{"formula": "NiAs-type TiS", "case": "+0.75% biaxial strain in the (0001) plane", "xc": "DFT (PBE)", "remark": "without LO-TO splitting", "highest Γ-point phonon frequency [cm-1]": 341}
{"formula": "rhombohedral GeS", "sg": "No. 160", "case": "-4.5% biaxial strain in the (0001) plane", "xc": "MACE-MPA-0 (machine-learned potential)", "remark": "doubtful: it relaxed to a cell whose proportions differ from the given one's by over 8%; without LO-TO splitting", "highest Γ-point phonon frequency [cm-1]": 277}
{"formula": "hcp Ta", "xc": "DFT (PBE)", "remark": "without LO-TO splitting", "highest Γ-point phonon frequency [cm-1]": 184}
{"formula": "trigonal BaSb2O6", "sg": "No. 162", "xc": "DFT (r2SCAN)", "remark": "without LO-TO splitting", "highest Γ-point phonon frequency [cm-1]": 661}